First-principles data

| Compound | System | Theory | Remark | E_ads (negative for stable adsorption) [eV] |
|---|---|---|---|---|
| dicobalt hexacarbonyl tert-butylacetylene adsorbed on α-cristobalite SiO2(101) with 2.4 OSiMe3 and 2.4 OH per nm² | coverage 0.61 per nm², intact | RPBE-D3//r2SCAN+rVV10 | not checked against measurements; one of several forms of this termination | -0.61 |